## HfSiO4 (I41/amd), Co on Hf's site, charge -1, spin 2, about C2v symmetry, nucleus: O with 1 Si at 1.63 Å, 1 Co at 2.03 Å and 1 Hf at 2.23 Å, 2.03 Å from the atom with the most spin, mean of 2 alike
r2SCAN on HSE06 geometries results
remark: in a test radical the isotropic part was over 25% off the all-electron value
isotropic ¹⁷O hyperfine constant A_iso: -18.1 MHz
¹⁷O dipolar hyperfine coupling T (A∥ = a_iso + 2T): -2.56 MHz